{"formula": "LaCoBN", "sg": "P4/nmm", "case": "(100) surface, 12.9 Å film", "xc": "HSE06", "calculated bandgap energy [eV]": 0.00}
{"formula": "VSn2", "sg": "P6422", "case": "(0001) surface, 12.1 Å film", "xc": "PBEsol", "remark": "doubtful", "net spin moment [μ_B/atom]": 0.13}